Calculated properties

We ran r2SCAN on ZrPd2Zn in Pmmn and found that its unscreened free-carrier plasma energy ħω_p is 4.19 eV, its lowest of the three principal unscreened plasma energies is 4.00 eV, its energy of the lowest plasmon mode is 13.11 eV, its solar energy absorption of an opaque layer is 45 %, its luminous transmittance of a 10 nm thick film is 23 % and its spectral extent of optical hyperbolicity is 0.00 eV. When MgCuAg2 in Fm-3m is calculated with r2SCAN, the unscreened free-carrier plasma energy ħω_p is 8.97 eV, the energy of the lowest plasmon mode is 7.81 eV, the localised surface plasmon Q factor (−ε1/ε2) for 633 nm light is 11, the solar energy absorption of an opaque layer is 12 %, the luminous transmittance of a 10 nm thick film is 61 % and the absorptive part ε2 of the interband dielectric function averaged from 800 to 2500 nm is 6.0. We ran r2SCAN on Ca2LaAg4 in Immm and found that its unscreened free-carrier plasma energy ħω_p is 4.04 eV, its lowest of the three principal unscreened plasma energies is 3.52 eV, its energy of the lowest plasmon mode is 10.00 eV, its localised surface plasmon Q factor (−ε1/ε2) for 633 nm light is 0.99, its solar energy absorption of an opaque layer is 30 % and its luminous transmittance of a 10 nm thick film is 44 %. We ran r2SCAN on HfOsSi in P-62m and found that its unscreened free-carrier plasma energy ħω_p is 4.33 eV, its lowest of the three principal unscreened plasma energies is 2.53 eV, its energy of the lowest plasmon mode is 21.97 eV, its solar energy absorption of an opaque layer is 47 %, its luminous transmittance of a 10 nm thick film is 28 % and its spectral extent of optical hyperbolicity is 0.20 eV. When CaLaAu2Sb2 in P6_3/mmc is calculated with r2SCAN+rVV10, the unscreened free-carrier plasma energy ħω_p is 2.39 eV, the lowest of the three principal unscreened plasma energies is 2.13 eV, the energy of the lowest plasmon mode is 12.57 eV, the solar energy absorption of an opaque layer is 57 %, the luminous transmittance of a 10 nm thick film is 35 % and the spectral extent of optical hyperbolicity is 0.00 eV. We ran r2SCAN on HfRhPtGa in I-4m2 and found that its unscreened free-carrier plasma energy ħω_p is 2.59 eV, its lowest of the three principal unscreened plasma energies is 1.98 eV, its energy of the lowest plasmon mode is 16.68 eV, its solar energy absorption of an opaque layer is 47 %, its luminous transmittance of a 10 nm thick film is 19 % and its spectral extent of optical hyperbolicity is 0.00 eV. We ran r2SCAN on TiFe4Rh in F-43m and found that its unscreened free-carrier plasma energy ħω_p is 3.16 eV, its energy of the lowest plasmon mode is 9.43 eV, its localised surface plasmon Q factor (−ε1/ε2) for 633 nm light is 0.27, its solar energy absorption of an opaque layer is 38 %, its luminous transmittance of a 10 nm thick film is 19 % and its absorptive part ε2 of the interband dielectric function averaged from 800 to 2500 nm is 52. We ran r2SCAN on MgTiRhZn in F-43m and found that its unscreened free-carrier plasma energy ħω_p is 4.16 eV, its energy of the lowest plasmon mode is 14.10 eV, its localised surface plasmon Q factor (−ε1/ε2) for 633 nm light is 0.01, its solar energy absorption of an opaque layer is 43 %, its luminous transmittance of a 10 nm thick film is 22 % and its absorptive part ε2 of the interband dielectric function averaged from 800 to 2500 nm is 29. We ran r2SCAN on ordered In0.3Ga0.7 in C2/m and found that its unscreened free-carrier plasma energy ħω_p is 7.44 eV, its lowest of the three principal unscreened plasma energies is 6.32 eV, its energy of the lowest plasmon mode is 12.63 eV, its localised surface plasmon Q factor (−ε1/ε2) for 633 nm light is 2.2, its solar energy absorption of an opaque layer is 12 % and its luminous transmittance of a 10 nm thick film is 11 %. When YRhCu2 in I4/mmm is calculated with r2SCAN, the unscreened free-carrier plasma energy ħω_p is 4.07 eV, the lowest of the three principal unscreened plasma energies is 4.00 eV, the energy of the lowest plasmon mode is 12.69 eV, the solar energy absorption of an opaque layer is 48 %, the luminous transmittance of a 10 nm thick film is 22 % and the spectral extent of optical hyperbolicity is 0.00 eV. When skutterudite SrPt4Ge12 is calculated with r2SCAN, the unscreened free-carrier plasma energy ħω_p is 3.51 eV, the energy of the lowest plasmon mode is 17.54 eV, the localised surface plasmon Q factor (−ε1/ε2) for 633 nm light is 0.08, the solar energy absorption of an opaque layer is 37 %, the luminous transmittance of a 10 nm thick film is 31 % and the absorptive part ε2 of the interband dielectric function averaged from 800 to 2500 nm is 56. When IrZnSn in P4/nmm is calculated with r2SCAN, the unscreened free-carrier plasma energy ħω_p is 5.03 eV, the energy of the lowest plasmon mode is 15.18 eV, the solar energy absorption of an opaque layer is 53 %, the luminous transmittance of a 10 nm thick film is 27 %, the spectral extent of optical hyperbolicity is 0.00 eV and the absorptive part ε2 of the interband dielectric function averaged from 800 to 2500 nm is 5.1.